Computed values

Crystal; Space group; Functional; Interband imaginary permittivity ε″ at 3 eV; Interband imaginary permittivity ε″ at 5 eV
BaPd3P2 (barium palladium phosphide); C2/m; r2SCAN; 7.9; 6.1
intermetallic Mg3Ni6Ga2; Im-3m; r2SCAN; 8.8; 5.7